Simulation summary

GGA-PBEsol gives a Re substitutional (Re(Ni)) in fcc Ni (remark: the same calculation in RPBE missed its lab check) a one third of the trace of the isotropic elastic dipole tensor, Tr(P)/3 (positive if the defect expands the lattice) of 5.5 eV. GGA-PBEsol gives Cr on Rh's site in Rh (Fm-3m) (remark: this method missed its lab check) a one third of the trace of the isotropic elastic dipole tensor, Tr(P)/3 (positive if the defect expands the lattice) of -3.7 eV. GGA-PBEsol gives a Mn substitutional (Mn(Ag)) in face-centered cubic Ag (remark: this method missed its lab check) a one third of the trace of the isotropic elastic dipole tensor, Tr(P)/3 (positive if the defect expands the lattice) of -1.2 eV. RPBE predicts that an Ag dopant on a Ti site (Ag(Ti)) in delta-TiN (remark: not checked against measurements) has a one third of the trace of the isotropic elastic dipole tensor, Tr(P)/3 (positive if the defect expands the lattice) of 11.0 eV. GGA-PBEsol predicts that a Mg dopant on an Al site (Mg(Al)) in CsCl-type AlNi (remark: not checked against measurements) has a one third of the trace of the isotropic elastic dipole tensor, Tr(P)/3 (positive if the defect expands the lattice) of 3.4 eV. HSE predicts that a Ti dopant on a Mg site (Ti(Mg)) in periclase (MgO) (in its lowest form at each charge) (remark: not checked against measurements) has an elastic dipole P at charge +2, Fermi level at the valence band maximum, with Pij = P δij (positive for expansion of the host) of 3.0 eV. r²SCAN gives Mn on B's site in BN (F-43m) (in its lowest form at each charge) (remark: not checked against measurements) an elastic dipole P at charge -1, Fermi level at the valence band maximum, with Pij = P δij (positive for expansion of the host) of 28.5 eV. DD-r²SCAN predicts that a Ti dopant on a Ga site (Ti(Ga)) in cubic GaAs (in its lowest form at each charge) has an elastic dipole P at charge +1, Fermi level at the valence band maximum, with Pij = P δij (positive for expansion of the host) of 2.7 eV. r²SCAN gives interstitial Co (Co(i)) in zinc-blende Si0.5Ge0.5 (an ordered alloy, in its lowest form at each charge) (remark: not checked against measurements) an elastic dipole P at charge +1, Fermi level at the valence band maximum, with Pij = P δij (positive for expansion of the host) of 2.5 eV. GGA-PBEsol predicts that an Au substitutional (Au(W)) in bcc W (remark: this method missed its lab check) has a one third of the trace of the isotropic elastic dipole tensor, Tr(P)/3 (positive if the defect expands the lattice) of 2.7 eV. r²SCAN predicts that a Fe substitutional (Fe(Ir)) in face-centered cubic Ir (remark: the same calculation in PBEsol missed its lab check) has a one third of the trace of the isotropic elastic dipole tensor, Tr(P)/3 (positive if the defect expands the lattice) of -3.4 eV. r²SCAN gives a Ti dopant on a Sc site (Ti(Sc)) in L12 ScAl3 (remark: not checked against measurements) a one third of the trace of the isotropic elastic dipole tensor, Tr(P)/3 (positive if the defect expands the lattice) of -4.1 eV. RPBE gives a Mn substitutional (Mn(Au)) in Au (Fm-3m) (remark: the same calculation in PBEsol missed its lab check) a one third of the trace of the isotropic elastic dipole tensor, Tr(P)/3 (positive if the defect expands the lattice) of -1.7 eV. r²SCAN predicts that an Ag substitutional (Ag(Al)) in fcc Al (remark: the same calculation in PBEsol missed its lab check) has a one third of the trace of the isotropic elastic dipole tensor, Tr(P)/3 (positive if the defect expands the lattice) of 1.0 eV. r²SCAN gives a Pd dopant on a Ni site (Pd(Ni)) in CaF2-type NiSi2 (remark: not checked against measurements) a one third of the trace of the isotropic elastic dipole tensor, Tr(P)/3 (positive if the defect expands the lattice) of 9.2 eV. HSE gives a Sc substitutional (Sc(Si)) in diamond cubic Si (in its lowest form at each charge) an elastic dipole P at charge -1, Fermi level at the valence band maximum, with Pij = P δij (positive for expansion of the host) of 9.4 eV.